Nb6AlSb in Pm-3 / DFT-PBEsol / average volume per atom: 18 Å3/atom
Cs2MnWN4(010) in Cm / DFT-r2SCAN / γ_surf: 0.4 J m-2
AgPd2Al5O8(OH)2 in P2/m / DFT-r2SCAN (remark: the magnetic order is undecided) / largest atomic magnetic moment: 0.12 μ_B / magnetization: 0.02 T / abs((N_↑ − N_↓)/(N_↑ + N_↓)) at E_F: 6 % / energy by which FM order is favored over the best competing order: 3 meV per magnetic atom
HfTa3B8 in P6/mmm / DFT-r2SCAN / compression modulus: 301 GPa
YbBe8As2P4 in Immm / DFT-r2SCAN / magnetization M: 0.0 μ_B/atom
GaAl6 in Pbcm / DFT-r2SCAN / hyperbolic bandwidth: 0.00 eV / C* (CIE L*C*h): 0.0 / lightness L*: 96 / colour coordinate a*: 0.00 / b*: 0.0 / minimum ħω_p over polarizations: 5.45 eV
InSnBi(10-13) in P63/mmc / r2SCAN+rVV10 / γ_surf: 0.5 J m-2
SnSi2N2 in Cmc21, temperature: 300 / Boltzmann equation in r2SCAN / average κ_L at 300 K (BTE, r2SCAN): 48.39 W m⁻¹ K⁻¹ / lattice thermal conductivity along the least conductive direction at 300 K (r2SCAN): 37.84 W m⁻¹ K⁻¹ / lattice thermal conductivity anisotropy κ_max/κ_min at 300 K (r2SCAN): 1.7 / r2SCAN average phonon linewidth-to-frequency ratio at 300 K: 0.3 % / relative coherence contribution to the lattice thermal conductivity at 300 K (BTE, r2SCAN): 0.24 %
KBaP in Pnma / DFT-HSE06 / calculated min. direct gap: 1.63 eV / calculated E_g (with SOC): 1.63 eV
InPSe2S2 in C2/m / r2SCAN+rVV10 / volumetric mass density: 4.13 g cm⁻³ / energy relative to the most stable decomposition products: 54 meV per atom / crystal binding energy relative to isolated atoms: 3.35 eV/atom
RbHf6(CN2)2F21 in Fmm2 / r2SCANh / average volume per atom: 18 Å3/atom
Cs2ZnGeTe4 in C2/c, temperature: 300 / r2SCAN+rVV10 / c-axis lattice thermal conductivity at 300 K from the Boltzmann transport equation with r2SCAN: 0.23 W m⁻¹ K⁻¹
Y2NiS in Cmcm / DFT-r2SCAN / formation enthalpy: -1.3 eV/atom
BaB2C8 in Amm2 / DFT-HSE06 / calculated band gap: 0.3 eV
Fe5Al2Si6 in I-4 / DFT-r2SCAN / average volume per atom: 12 Å3/atom
Be2SiO4 in R-3, temperature: 300, grain: 20 / Boltzmann equation in PET-MAD, on a structure that the potential relaxed and DFT didn't / orientationally averaged lattice thermal conductivity κ_lat with grain-boundary scattering (d = 20 nm, T = 300 K, ML potential, BTE): 10.69 W m⁻¹ K⁻¹
TiNb4O5 in P4/mmm / DFT-r2SCAN / compression modulus: 253 GPa
CsAu9Ga16 in P4/mmm / r2SCAN+rVV10, from the Fermi surface / ⟨ħω_p⟩: 4.96 eV
Ni4Nb2O9 in P3c1 / r2SCAN+U / formation enthalpy: -2.0 eV/atom
La2Nb12W3O37 in C2/m / DFT-PBEsol / average volume per atom: 13 Å3/atom
Ni3PdZn4 in I4/mmm / DFT-r2SCAN / volumetric mass density: 9.23 g cm⁻³ / energy relative to the most stable decomposition products: 34 meV per atom / crystal binding energy relative to isolated atoms: 3.30 eV/atom / D(E_F): 0.25 per eV per atom
CsKPb2O3 in P213, temperature: 300, mass of: K, mass: 132.9 / Boltzmann equation in PET-MAD, on a structure that the potential relaxed and DFT didn't, with K's mass set to 132.9 / phonon ⟨Γ/ω⟩ at 300 K (MLIP, BTE, modified mass for one element): 19.47 %
Si3As4O12 in C2 / r2SCAN+rVV10 / volumetric mass density: 3.49 g cm⁻³ / energy relative to the most stable decomposition products: 40 meV per atom
Gd2Hf2O7 in Fd-3m / r2SCAN, with HSE06's ε∞ / highest Γ-point phonon frequency including LO–TO splitting: 790 cm-1
Zr3TiN4 in P-3m1 / DFT-r2SCAN / electron–phonon coupling constant times mean square phonon energy (r2SCAN, including any spin–orbit correction): 427 meV² / Allen-Dynes logarithmic average frequency ω_ln (r2SCAN, any SOC correction included): 32.7 meV
TlMg2SbO6 in R3 / r2SCAN+rVV10 / average volume per atom: 11 Å3/atom
MgNbB4 in Pmmm / DFT-r2SCAN / volumetric mass density: 4.82 g cm⁻³ / energy relative to the most stable decomposition products: 5 meV per atom / crystal binding energy relative to isolated atoms: 6.01 eV/atom / D(E_F): 0.17 per eV per atom
CsMgH3 in R-3m / DFT-r2SCAN / formation enthalpy: -0.3 eV/atom
Li6BP(PO4)2 in Pm / DFT-r2SCAN / calculated Kane energy at the minimum direct band gap: 3.52 eV
MgAl2Te4 in Amm2 / r2SCAN+rVV10 / average volume per atom: 32 Å3/atom
Y3SiSe2 in Immm, (130) surface / DFT-r2SCAN / work function: 3.0 eV
PoSe3 in P2/m / optB86b-vdW / magnetization M: 0.0 μ_B/atom